transition-state theory on PBEsol with r2SCAN+rVV10's prefactor predicts that a single Au adatom at a B step (with a triangular microfacet) of Re(0001) (remark: the same calculation in r2SCAN+rVV10 missed its lab check on barriers) has a hop frequency per pathway on the terrace at 25 °C of 6.9e+08 s⁻¹, a hop frequency per pathway on the terrace at 100 °C of 3.2e+09 s⁻¹, a hop frequency per pathway on the terrace at 250 °C of 1.8e+10 s⁻¹ and a hop frequency per pathway on the terrace at 400 °C of 4.7e+10 s⁻¹.
DD-PBE0 on r2SCAN geometries predicts that an extra Mo atom in amorphous SiOₓ with x = 1.75 (charge 0, mean over cells) (remark: not checked against measurements; the glass is a bond-switching model) has an overall barrier to travel 10 Å from the most stable position of 2.29 eV.
DD-PBE0 on HSE06 geometries gives W on Hf's site next to a vacancy of Hf in monoclinic HfO2 in P21/c (charge -3, spin 1/2, about C1 symmetry, nucleus: O with 1 W at 1.96 Å and 2 Hf at 2.09 to 2.15 Å, 1.96 Å from the atom with the most spin) an a_iso(¹⁷O) of 0.01 MHz, a ¹⁷O dipolar hyperfine coupling T (A∥ = a_iso + 2T) of -5.70 MHz, an electric quadrupole interaction constant eQV_zz/h of O-17 of -2.92 MHz and a spin density integrated over the atom's Voronoi cell of 0.045 electrons.
DFT-PBEsol gives diffusion of Ga along the Cu(111)–TaN(0001) coincidence boundary, with N-terminated WC-type TaN (4:3 coincidence cell, rotation angle 30°, TaN strained by -0.6% and -0.6%) (remark: the same calculation in r2SCAN missed its lab check; an idealized interface) an energy of Ga in the substitutional position above its ground-state configuration there of 0.00 eV and a relative energy of the substitutional Ga–vacancy pair on Cu sites, referenced to the most stable Ga state there of 0.35 eV.